Calculations on MgAl3 [Cmmm] (under biaxial strain of +3% in the (001) plane, other dimensions fixed) with MEAM (force field) (remark: without LO-TO splitting) yield a top optical phonon of 299 cm⁻¹.